transition-state theory on optB88-vdW//r²SCAN+rVV10 predicts that the reaction O-H* + MoOCl4 → O-MoOCl3* + HCl at a full inhibitor layer of trimethoxy(propyl)silane (bound by Si(nPr)(OMe)3 + H* → SiC5H13O2* + CH4O; 2.8 per nm²) on amorphous SiO2 with 4.1 OH per nm² (1.45 nm² cell, gas at 10 Pa) (remark: not checked against measurements; one patch of a glass that a learned potential made; the slab has a lower form; with estimated vibrations) has a log10 of the surface reaction rate constant relative to the adsorbed state, k in s⁻¹, T = 400 °C of -9.7.